DFT results

| Crystal | Space group | Case | Method | Hole mass in HSE06, in the lightest direction [mₑ] | Hole mass in HSE06, in the heaviest direction [mₑ] | Assured density-of-states mass of the holes in HSE06 [mₑ] | Complexity factor of the holes in HSE06 | Assured complexity factor of the holes in HSE06 | Least vertical distance from the holes' band to the next, near its edge, in HSE06 [eV] |
|---|---|---|---|---|---|---|---|---|---|
| Ag<sub>2</sub>HgSnSe<sub>2</sub>S<sub>2</sub> | Pc, #7 | carriers: holes | HSE06 hybrid DFT | 0.88 | 1.30 | 0.97 | 0.9 | 0.9 | 0.04 |